Calculated properties

Task: estimate the revPBE result for vacancy-ordered double perovskite cesium hexachlorotellurate(IV) (-1.5% uniaxial strain along [110]) (remark: doubtful).
Answer: average electron effective mass 0.66 m_0

Q: What does PBE give for Ta3NbO10 (Pmm2) (+1.5% uniaxial strain along [001])?
A: The average electron effective mass is 0.60 m_0.

Task: estimate the optB88-vdW result for HfMnB (P-62m).
Answer: net spin moment 0.5 μ_B/atom

Q: What does r2SCAN give for a 2D sheet of aluminium monosulfide (AlS) (on the lattice of GaS) (remark: without LO-TO splitting)?
A: The ω_max(Γ) is 498 cm-1.

Q: What does LDA give for SnPbAs2 (R3m) (at 4 GPa)?
A: The mean atomic volume is 29 Å3/atom.

Task: estimate the PBEsol result for TiSiC2 (P63mc) (-0.8% uniaxial strain along [0001]).
Answer: a 3.233 Å, lattice parameter c 10.21 Å, density ρ 3.593 g/cm^3, mean nearest-neighbour distance 1.913 Å, d_min(C–first shell) 1.875 Å and longest C bond length in the first coordination shell 2.101 Å

Task: estimate the PBEsol+D3(BJ) result for Mg5S3Te2 (I-4m2) (remark: doubtful: it relaxed to a cell whose proportions differ from the given one's by over 8%).
Answer: average electron effective mass 0.22 m_0

Q: What does GFN1-xTB (tight binding) give for γ-copper monobromide?
A: The compression modulus is 51 GPa.
Experimentally, it has a bulk modulus of 38.7 GPa.

Task: estimate the LDA result for PbSc2MgO6 (P-6m2) (remark: doubtful: it includes the strain energy of another functional's geometry).
Answer: ΔHf -2.7 eV/atom

Task: estimate the SevenNet-l3i5 (machine-learned potential) result for bismuth scandium oxide (BiScO3) (Pnma) (-1.5% uniaxial strain along [100]).
Answer: energy difference ΔE with respect to the unstrained lattice 1.599 meV/atom and uniaxial stress (+ tensile, − compressive) -2.538 GPa

Q: What does PBEsol give for Ga2Pt4NiRe (R-3m)?
A: The electronic density of states near the Fermi level (within about 0.2 eV) is 0.928 states/eV per atom and the spin polarisation in the vicinity of the Fermi level is 1.98 %.

Task: estimate the SCAN result for CsCl-type HgMn.
Answer: electronic density of states near the Fermi level (within about 0.4 eV) 0.453 states/eV per atom and maximum site-projected spin moment 4.183 μB
As measured, HgMn (Pm-3m) has an ordered moment of 3.9 μB (for Mn, neutron diffraction).